crystal; space group; method; remark; result
Ir8InCu8Sr15O48; P1, #1; r2SCAN+U; the magnetic order is undecided; "maximum atomic magnetic moment μ_max 1.13 μ_B; volume magnetization μ_0M 0.00 T; Fermi-level spin polarization magnitude 0.00 %; E(lowest non-FM order) − E(FM) -12 meV per magnetic atom"
CdAg2GeTe2S2; C2, #5; HSE; -; "calculated minimum vertical gap between the valence and conduction bands 1.06 eV; calculated band-gap energy (incl. SOC) 0.96 eV; density ρ 5.46 g/cm³; energy relative to competing phases 29 meV/atom"